{"compound": "β-silicon nitride", "space_group": "P6_3/m", "system": "(P_Si + C_N) complex", "method": "HSE", "remark": "shallow levels aren't counted", "upper limit of the stable charge-state range [e]": 2}
{"compound": "barium bismuth oxide Ba4Bi2O", "space_group": "I4/mmm", "system": "(001) face, terminated by Ba over Bi", "method": "r2SCAN+rVV10", "outward relaxation of surface Ba atoms relative to the slab center [Å]": 0.00}
{"compound": "MgCdGe2As4", "space_group": "I-4", "system": "Ge_Mg", "method": "r2SCAN+rVV10 with HSE06 band edges", "no. of unpaired electrons for defect charge +2": 0.00, "no. of unpaired electrons for defect charge +1": 1, "no. of unpaired electrons for defect charge 0": 0.00}
{"compound": "Sb4Te3", "space_group": "R-3m", "system": "isolated Sn impurity", "method": "r2SCAN+rVV10", "remark": "it replaces Sb", "solution energy E_sol at solute saturation [eV]": -0.12, "ΔV [Å³ per solute atom]": -6.4}